{"compound": "metathesis reaction MoF₅ + Zn(C₂H₅)₂ → Mo(C₂H₅)F₄ + Zn(C₂H₅)F in the gas phase", "method": "PBE0-D3(BJ)//ωB97X-D3(BJ)", "remark": "not checked against measurements", "298 K reaction enthalpy [kJ mol⁻¹]": -50.4}
{"compound": "homogeneous gas-phase silylation step RhCl₃ + SiH₄ → Rh(SiH₃)Cl₂ + HCl", "method": "ωB97M-V//ωB97X-D3(BJ)", "remark": "not checked against measurements; a ground state's spin is unsure", "298 K reaction enthalpy [kJ mol⁻¹]": -96.9, "free enthalpy of reaction Δ_rG at 100 °C and 1 bar [kJ mol⁻¹]": -105.2, "free enthalpy of reaction Δ_rG at 200 °C and 1 bar [kJ mol⁻¹]": -107.5, "free enthalpy of reaction Δ_rG at 300 °C and 1 bar [kJ mol⁻¹]": -109.9, "free enthalpy of reaction Δ_rG at 400 °C and 1 bar [kJ mol⁻¹]": -112.4}
{"compound": "metathesis reaction GaF₃ + BH₃ → GaHF₂ + BH₂F in the gas phase", "method": "ωB97M-V//ωB97X-D3(BJ)", "remark": "not checked against measurements", "298 K reaction enthalpy [kJ mol⁻¹]": -99.4, "free enthalpy of reaction Δ_rG at 100 °C and 1 bar [kJ mol⁻¹]": -106.7, "free enthalpy of reaction Δ_rG at 200 °C and 1 bar [kJ mol⁻¹]": -108.5, "free enthalpy of reaction Δ_rG at 300 °C and 1 bar [kJ mol⁻¹]": -110.3, "free enthalpy of reaction Δ_rG at 400 °C and 1 bar [kJ mol⁻¹]": -112.0}
{"compound": "gas-phase reaction TeH(SH) → Te + H2S", "method": "CCSD(T)//PBE0-D3(BJ)", "remark": "not checked against measurements; spin-orbit coupling is treated only roughly", "ΔH_298K for the reaction [kJ mol⁻¹]": 102.9}
{"compound": "gas-phase reaction Hf(CH3)2Cp2 → HfCp2 + C2H6", "method": "rev-vdW-DF2//PBE0-D3(BJ)", "remark": "not checked against measurements; a ground state's spin is unsure", "ΔH_298K of reaction [kJ mol⁻¹]": 211.9}
{"compound": "gas-phase reaction WCp2H2 + NH3 → WCpH2(NH2) + CpH", "method": "r2SCAN-D4//PBE0-D3(BJ)", "remark": "not checked against measurements", "ΔH_298K for the reaction [kJ mol⁻¹]": 187.8}
{"compound": "metathesis reaction NbF₅ + BCl₃ → NbClF₄ + BCl₂F in the gas phase", "method": "PW6B95-D3(BJ)//ωB97X-D3(BJ)", "remark": "not checked against measurements", "298 K reaction enthalpy [kJ mol⁻¹]": -35.6}
{"compound": "gas-phase reaction Co(acac)3 → Co(acac)2 + acac", "system": "acac: acetylacetonate", "method": "ωB97M-V//PBE0-D3(BJ)", "remark": "not checked against measurements", "ΔH_298K of reaction [kJ mol⁻¹]": 177.7}
{"compound": "gas-phase reaction TiCp2HMe → TiCp2 + CH4", "method": "ωB97M-V//PBE0-D3(BJ)", "remark": "not checked against measurements; unsure, as CCSD(T) disagrees", "ΔH_298K for the reaction [kJ mol⁻¹]": -23.5, "Gibbs free energy of reaction at 298 K and 1 bar [kJ mol⁻¹]": -70, "Gibbs free energy of reaction at 500 K and 1 bar [kJ mol⁻¹]": -100, "Gibbs free energy of reaction at 700 K and 1 bar [kJ mol⁻¹]": -127}
{"compound": "gas-phase reaction ZnH(NEt2) → Zn + HNEt2", "method": "ωB97M(2)//PBE0-D3(BJ)", "remark": "not checked against measurements", "ΔH_298K for the reaction [kJ mol⁻¹]": 10.1}
{"compound": "gas-phase reaction Zn(OEt)2 → ZnH(OEt) + MeCHO", "method": "ωB97M(2)//PBE0-D3(BJ)", "remark": "not checked against measurements", "ΔH_298K for the reaction [kJ mol⁻¹]": 80.5}
{"compound": "gas-phase reaction Cu(hfac)(vtms) + HF → CuF(vtms) + Hhfac", "system": "hfac: hexafluoroacetylacetonato, vtms: vinyltrimethylsilane", "method": "CCSD(T)//PBE0-D3(BJ)", "remark": "not checked against measurements", "ΔH_298K for the reaction [kJ mol⁻¹]": 105.3}
{"compound": "gas-phase reaction SiCl3(NHEt) → SiHCl3 + HN=CHMe", "method": "ωB97M(2)//PBE0-D3(BJ)", "remark": "not checked against measurements", "ΔH_298K for the reaction [kJ mol⁻¹]": 165.3}
{"compound": "gas-phase reaction WCl3 → WCl2 + Cl", "method": "ωB97M(2)//PBE0-D3(BJ)", "remark": "a ground state's spin is unsure", "ΔH_298K of reaction [kJ mol⁻¹]": 429.1}
{"compound": "gas-phase reaction cyclo[CH2CH2CH2CH2CH2CH2] → cyclo[CH2CH2CH2CH2CH2CH] + H", "method": "r2SCAN+rVV10//PBE0-D3(BJ)", "ΔH_298K of reaction [kJ mol⁻¹]": 388.5}
{"compound": "gas-phase reaction Ti(C5Me5)(OMe)3 + NH3 → Ti(C5Me5)(NH2)(OMe)2 + MeOH", "method": "ωB97M-V//PBE0-D3(BJ)", "remark": "not checked against measurements", "ΔH_298K for the reaction [kJ mol⁻¹]": 61.3, "Gibbs free energy of reaction at 298 K and 1 bar [kJ mol⁻¹]": 56, "Gibbs free energy of reaction at 500 K and 1 bar [kJ mol⁻¹]": 51, "Gibbs free energy of reaction at 700 K and 1 bar [kJ mol⁻¹]": 45}
{"compound": "gas-phase reaction CHCCHCCHCHO → CHCCCCHCHO + H", "method": "CCSD(T)//PBE0-D3(BJ)", "remark": "not checked against measurements", "ΔH_298K of reaction [kJ mol⁻¹]": 340.9}
{"compound": "gas-phase reaction GeH3(SH) → GeH2 + H2S", "method": "CCSD(T)//PBE0-D3(BJ)", "remark": "not checked against measurements", "ΔH_298K for the reaction [kJ mol⁻¹]": 183.8}
{"compound": "gas-phase reaction MoCl5 → MoCl4 + Cl", "method": "rev-vdW-DF2//PBE0-D3(BJ)", "ΔH_298K of reaction [kJ mol⁻¹]": 233.3}
{"compound": "gas-phase reaction Al(N(CH3)2)(C2H5)2 → Al(N(CH3)2) + CH3CH2CH2CH3", "method": "rev-vdW-DF2//PBE0-D3(BJ)", "remark": "not checked against measurements", "ΔH_298K of reaction [kJ mol⁻¹]": 83.1}
{"compound": "gas-phase reaction Rh(acac)(cod) → Rh(acac) + cod", "system": "acac: acetylacetonate, cod: 1,5-cyclooctadiene", "method": "ωB97M(2)//PBE0-D3(BJ)", "remark": "not checked against measurements; a ground state's spin is unsure", "ΔH_298K of reaction [kJ mol⁻¹]": 401.9}
{"compound": "metathesis reaction IrCl(CO)₃ + Zn(C₂H₅)₂ → Ir(C₂H₅)(CO)₃ + Zn(C₂H₅)Cl in the gas phase", "method": "ωB97M-V//ωB97X-D3(BJ)", "remark": "not checked against measurements", "298 K reaction enthalpy [kJ mol⁻¹]": -45.3, "free enthalpy of reaction Δ_rG at 100 °C and 1 bar [kJ mol⁻¹]": -47.0, "free enthalpy of reaction Δ_rG at 200 °C and 1 bar [kJ mol⁻¹]": -47.5, "free enthalpy of reaction Δ_rG at 300 °C and 1 bar [kJ mol⁻¹]": -47.9, "free enthalpy of reaction Δ_rG at 400 °C and 1 bar [kJ mol⁻¹]": -48.3}
{"compound": "gas-phase reaction SiH4 + H2S → SiH3(SH) + H2", "method": "r2SCAN-D4//PBE0-D3(BJ)", "remark": "not checked against measurements", "ΔH_298K for the reaction [kJ mol⁻¹]": -41.3}
{"compound": "addition channel of the gas-phase MoO₂Cl₂ + Si₂H₆ reaction leading to MoO(SiH₃O)(SiH₃)Cl₂", "method": "ωB97M-V//ωB97X-D3(BJ)", "remark": "not checked against measurements", "298 K reaction enthalpy [kJ mol⁻¹]": -70.7, "free enthalpy of reaction Δ_rG at 100 °C and 1 bar [kJ mol⁻¹]": -13.3, "free enthalpy of reaction Δ_rG at 200 °C and 1 bar [kJ mol⁻¹]": 2.9, "free enthalpy of reaction Δ_rG at 300 °C and 1 bar [kJ mol⁻¹]": 19.1, "free enthalpy of reaction Δ_rG at 400 °C and 1 bar [kJ mol⁻¹]": 35.3}
{"compound": "gas-phase reaction SiCl3OCH(CH2N(CH3)2)(CH3) → CH3N(CH3)CH2C(CH3)O + SiHCl3", "method": "PBE0-D3(BJ)", "remark": "not checked against measurements", "ΔH_298K of reaction [kJ mol⁻¹]": 176.1, "entropy of reaction at 298 K and 1 bar [J/(mol K)]": 196}
{"compound": "the gas-phase reaction AlH2(CF3) → AlH + CHF3", "method": "ωB97M(2)//PBE0-D3(BJ)", "remark": "not checked against measurements", "ΔH_298K for the reaction [kJ mol⁻¹]": 89.3}
{"compound": "gas-phase reaction IrI3 → IrI2 + I", "method": "optB88-vdW//PBE0-D3(BJ)", "remark": "not checked against measurements; a ground state's spin is unsure; spin-orbit coupling is treated only roughly", "ΔH_298K of reaction [kJ mol⁻¹]": 200.8}
{"compound": "gas-phase reaction SeF2 + NH3 → SeF(NH2) + HF", "method": "r2SCAN-D4//PBE0-D3(BJ)", "remark": "not checked against measurements", "ΔH_298K for the reaction [kJ mol⁻¹]": -50.5}
{"compound": "gas-phase reaction SnH3Cl → SnH2 + HCl", "method": "CCSD(T)//PBE0-D3(BJ)", "remark": "not checked against measurements", "ΔH_298K for the reaction [kJ mol⁻¹]": 154.0}
{"compound": "gas-phase reaction Si(NEtMe)(OMe)3 → Si(NHMe)(OMe)3 + C2H4", "method": "r2SCAN-D4//PBE0-D3(BJ)", "remark": "not checked against measurements", "ΔH_298K for the reaction [kJ mol⁻¹]": 82.5}
{"compound": "gas-phase reaction CH3CHNC(CH3)NC(CH2)CH3 → CH3C(CH2)NCCH3 + CH3CHN", "method": "optB88-vdW//PBE0-D3(BJ)", "remark": "not checked against measurements", "ΔH_298K of reaction [kJ mol⁻¹]": 311.1}
{"compound": "gas-phase reaction SiH3N(C(CH3)(NCH3))(CH3) → SiH3N(C(CH3)(N))(CH3) + CH3", "method": "rev-vdW-DF2//PBE0-D3(BJ)", "remark": "not checked against measurements", "ΔH_298K of reaction [kJ mol⁻¹]": 331.9}